At the CCSD(T) with measured sublimation enthalpies and rev-vdW-DF2's formation energy of the solid level, the reaction TiI4(g) + 3/2 Si2H6(g) → TiSi2(s) + SiI4(g) + 9/2 H2(g) shows a reaction enthalpy at 298 K of -1.03 eV.
According to rev-vdW-DF2, the band of the skeletal bend at CH bonded to two C and O (mixed with the rock of CH3 bonded to C; one mode per cell) at the reacting site after the step AlMe2(OiPr) → AlMe(OiPr)* + Me* on clean Mo(110) (A<sub>cell</sub> = 1.1 nm²) (remark: such values missed their lab check in r2SCAN+rVV10; the product may have lower forms) has a harmonic frequency of 371 cm^-1.